First-principles data

| compound | system | method | remark | log10 of the forward rate constant in s⁻¹ (200 °C) | log10 of the forward rate constant in s⁻¹ (300 °C) | log10 of the forward rate constant in s⁻¹ (400 °C) |
|---|---|---|---|---|---|---|
| reaction (CH3)2NNH2* → N(CH3)2* + NH2* on Rh(111) precovered with 1.3 hfac per nm² | 1.57 nm² cell, hfac: hexafluoroacetylacetonate | harmonic transition-state theory on RPBE//rev-vdW-DF2 | may be too fast, as any rise to the separated fragments isn't counted | 9.0 | 9.9 | 10.6 |
| reaction MoO2(acac)2* → MoO2(CH3C(O)CC(CH3)O)(acac)* + H* on Mo(110) precovered with 14.3 Zn per nm² | 1.75 nm² cell, acac: acetylacetonate | harmonic transition-state theory on RPBE//rev-vdW-DF2 | may be too fast, as any rise to the separated fragments isn't counted; the reactant is unbound in this method, so this means little | -9.6 | -5.7 | -2.9 |